Formula, Symmetry, Theory, Remark, Heat of formation [eV per atom]
GaH₃, Immm, SevenNet-l3i5 (machine-learned potential), doubtful: it includes the strain energy of another functional's geometry, 0.22
K₂PbSe₂O₈, R3̄m, DFT-LDA, -, -1.32
SrAl₂S₄, I422, PET-OMat-S (machine-learned potential), -, -1.45
Al2Sn2Se3S, Fmm2, PET-MAD-S 1.6 (machine-learned potential), -, -0.73
ordered Cd₀.₂Zn₀.₈Se₀.₂Te₀.₈, R3m, r2SCAN+D4, -, -0.57
CaCu3B2, P6/mmm, HSE06 hybrid DFT, doubtful: it includes the strain energy of another functional's geometry, 0.27
ZrTi2Ru, P4/mmm, RPA@r2SCAN, -, -0.32
ordered Ta₀.₅Nb₀.₅W, P2/m, SevenNet-0 (machine-learned potential), -, -0.15
Hf₂VIrO₈, Cmm2, DFT-LDA, doubtful: it includes the strain energy of another functional's geometry, -2.88
BaScSe₂F, P4/mmm, DFT-LDA, doubtful: it includes the strain energy of another functional's geometry, -2.55
Hf₂SnS₆, P3̄m1, LAK, doubtful: it includes the strain energy of another functional's geometry, -1.40
ordered Ge₀.₅SiSn₀.₅C, P3m1, PET-MAD-S 1.6 (machine-learned potential), -, 0.45
GaAlPBi, P-4m2, DFT-LDA, doubtful: it includes the strain energy of another functional's geometry, -0.11
HfMoN₂, Pmma, DFT-LDA, doubtful: it includes the strain energy of another functional's geometry, -1.41
Ba₂P, Fm3̄m, HSE06 hybrid DFT, -, -0.92
Li2MgSnSe4, P2/m, r2SCAN meta-GGA, -, -1.05
LiScAuIn, F4̄3m, DFT-LDA, -, -0.73
RbPbI₃, I4/mcm, DFT-LDA, doubtful: it includes the strain energy of another functional's geometry, -1.23
Sr2TaNO3, Cmcm, MACE-MPA-0 (machine-learned potential), -, -2.65
WTiSn₂S₈, C2/m, r2SCAN meta-GGA, -, -0.72
ordered ScSb₀.₂As₀.₈, Immm, DFT-LDA, -, -1.39
Na₂TlInF₆, R3, r2SCAN meta-GGA, -, -2.70
ordered In₀.₂₅Ga₀.₇₅As₀.₅Sb₀.₅, Amm2, DFT (PBEsol), -, -0.15
Ga₄Al₃P₃Sb₄, R3m, HSE06 hybrid DFT, -, -0.32
Fe₄RuIrAl₆, I4/mmm, rev-vdW-DF2, doubtful: it includes the strain energy of another functional's geometry, -0.52
AgBSiO4, I-4, MACE-MPA-0 (machine-learned potential), -, -2.18
ordered Ba₀.₅Sr₁.₅CdSb₂, Cm, r2SCAN meta-GGA, -, -1.03
Mg₂PdNi, P4/mmm, DFT (PBEsol), -, -0.39
Cu₂Si, Fm3̄m, PET-OMat-S (machine-learned potential), -, 0.06
Ti4PtZn, P4/mmm, DFT (PBEsol), -, -0.44
Ga₇P₃AsSb₃, R3m, MS0, doubtful: it includes the strain energy of another functional's geometry, -0.23
InSbTe₃, Cmc2₁, rVV10, -, -0.17